First-principles data

formula & case & method & remark & log10 D_eff [cm²/s] (T = 100 °C, E_F = CBM, trapping at q = 0) & log10 D_eff [cm²/s] (T = 200 °C, E_F = CBM, trapping at q = 0) & log10 D_eff [cm²/s] (T = 300 °C, E_F = CBM, trapping at q = 0) & log10 D_eff [cm²/s] (T = 400 °C, E_F = CBM, trapping at q = 0) \\
\hline
an O vacancy in amorphous InGaZnO4 (cooled at 3 K/ps) & 168-atom sample no. 3 & DD-PBE0 + transition-state theory with r2SCAN prefactors & a learned potential made the glass; not checked against measurements & -25.6 & -20.3 & -16.9 & -14.5 \\